Ga₆Al₁₅SiP₂₀ [Cm] by DFT (r2SCAN) → unit-cell parameter a 6.707 Å, length of lattice vector b 11.62 Å, unit cell dimension c 22.33 Å
Cs₂LiCdF₆ [Fm3̄m] by DFT (PBEsol) → νH 0.357, polycrystalline longitudinal sound velocity 3.307 km s⁻¹, polycrystalline transverse sound velocity 1.558 km s⁻¹, ΘD (elastic) 206.6 K
W₂ReS₄Se₂ [Cm], atomically thin sheet, 2 layers by HSE06+D3(BJ) (remark: doubtful) → workfunction 4.16 eV
Sc₃C [R3̄m], (112̄0)-oriented surface, 9.8 Å film by r²SCAN+rVV10 → workfunction 3.12 eV